Simulation summary

r2SCAN+rVV10 gives Fm-3m CaF2(110) on P-4m2 Ga2AsP(001) [zincblende (100)], fit 4 an ideal work of separation (W_sep) of 0.650 J m-2, a minimum interfacial distance of 1.97 Å and a dipole potential step across the interface of -2.13 eV.

r2SCAN+rVV10 gives ruthenium dioxide (100) (P4₂/mnm)/germanium dioxide (110) (P4₂/mnm), lattice match 2 (remark: this method failed a lab check: work of separation) an ideal work of separation (W_sep) of 0.392 J m-2.

r2SCAN+rVV10 predicts that argon(100) (Fm3̄m)/tungsten trioxide (001) (P4/nmm) has an ideal work of separation (W_sep) of 0.137 J m-2, a minimum interfacial distance of 3.07 Å and a dipole potential step across the interface of -0.146 eV.

r2SCAN+rVV10 predicts that cesium fluoride (100) (Fm3̄m)/YCuO₂(112̄2) (P6₃/mmc) has an ideal work of separation (W_sep) of 0.823 J m-2, a minimum interfacial distance of 2.23 Å and a dipole potential step across the interface of -2.94 eV.